formula	symmetry	case	functional	remark	result
USSe	Pnma	-	DFT-PBEsol	-	density of states within about 0.4 eV of the Fermi energy 1.925 states/eV per atom; spin polarization near the Fermi level 91.85 %; largest local magnetic moment (spin contribution) 1.791 μ_B
intermetallic Fe3Pd2	P4/mmm	-	DFT-r2SCAN	-	density of states within about 0.4 eV of the Fermi energy 0.632 states/eV per atom; spin polarization near the Fermi level -63.19 %; largest local magnetic moment (spin contribution) 3.297 μ_B
intermetallic Ti3Nb13	Amm2	-	MS0	-	density of states within about 0.4 eV of the Fermi energy 1.476 states/eV per atom
niobium copper oxide (Nb5CuO6)	P4/mmm	dopants far apart	vdW-DF3-opt1	-	density of states within about 0.4 eV of the Fermi energy 0.327 states/eV per atom
zinc diselenide	Fm-3m	-	DFT-PBEsol	-	density of states within about 0.4 eV of the Fermi energy 0.573 states/eV per atom
silver tin antimonide (Ag6SnSb)	P4/mmm	Cd_Sn, 1 of 4 replaced	DFT (LDA)	doubtful	density of states within about 0.4 eV of the Fermi energy 0.306 states/eV per atom
NiAs-type titanium monosulphide	-	Bi_Ti, 1 of 18 replaced	DFT (LDA)	-	density of states within about 0.4 eV of the Fermi energy 0.685 states/eV per atom
intermetallic Hf3Co2Zn3	P31m	Ni_Co, 1 of 6 replaced	DFT-r2SCAN	-	density of states within about 0.4 eV of the Fermi energy 0.641 states/eV per atom
Nb2VRh	P42/mmc	W substituting for V, 1 in 8	vdW-DF2	-	density of states within about 0.4 eV of the Fermi energy 1.105 states/eV per atom
platinum palladium selenide (Pt5PdSe12)	C2/m	-	HSE06+D3(BJ)	-	density of states within about 0.4 eV of the Fermi energy 0.105 states/eV per atom
Fe5Ga2Si	I4/mmm	Sb substituting for Si, 1 in 4	DFT-PBEsol	-	density of states within about 0.4 eV of the Fermi energy 0.884 states/eV per atom; spin polarization near the Fermi level 17.22 %; total spin magnetic moment of the cell 11.01 μ_B; largest local magnetic moment (spin contribution) 2.345 μ_B
RhZn7	Fm-3m	neutral C interstitial, 32-atom cell	WC	-	density of states within about 0.4 eV of the Fermi energy 0.297 states/eV per atom